Calculated properties

monoclinic FeO₆RuSr₂ (C2/m, monoclinic) | GGA-PBEsol | density of electronic states g(E) within roughly 0.2 eV on either side of the Fermi level: 0.482 states/eV per atom | spin polarisation near the Fermi level: 27.45 % | largest single-site spin moment (m_max): 2.792 Bohr magnetons
monoclinic CoGe₂HfNb (C2/m, monoclinic), +2% biaxial strain in the (001) plane | OFR2 | density of electronic states g(E) within roughly 0.2 eV on either side of the Fermi level: 0.571 states/eV per atom
hexagonal B₄MgSi (P6/mmm, hexagonal), on the lattice of MgAlB4 | r²SCAN | density of electronic states g(E) within roughly 0.2 eV on either side of the Fermi level: 0.139 states/eV per atom
orthorhombic GeS (germanium monosulfide) (Amm2, orthorhombic) | HSE | density of electronic states g(E) within roughly 0.2 eV on either side of the Fermi level: 0.033 states/eV per atom
rhombohedral MoTa₂W₄ (R3̄m, rhombohedral), -1.2% uniaxial strain along [0001] | r²SCAN | density of electronic states g(E) within roughly 0.2 eV on either side of the Fermi level: 0.378 states/eV per atom | energy difference ΔE with respect to the unstrained lattice: 1.881 meV atom⁻¹ | tension-positive uniaxial stress: -3.135 GPa
HfZrTiRuN4 (P2/m), +4.5% biaxial strain in the (001) plane | DFT-LDA | density of electronic states g(E) within roughly 0.2 eV on either side of the Fermi level: 0.768 states/eV per atom
rhombohedral ordered Ge₀.₁₂₅Si₀.₈₇₅ (R3̄m, rhombohedral), +1.6% biaxial strain in the (0001) plane | r²SCAN | density of electronic states g(E) within roughly 0.2 eV on either side of the Fermi level: 0.422 states/eV per atom | energy difference ΔE with respect to the unstrained lattice: 5.734 meV atom⁻¹ | mean in-plane stress σ_∥ (positive = tensile): 2.617 GPa
Ge2S2SeTe (Cm), at 1 GPa | DFT-LDA | density of electronic states g(E) within roughly 0.2 eV on either side of the Fermi level: 0.327 states/eV per atom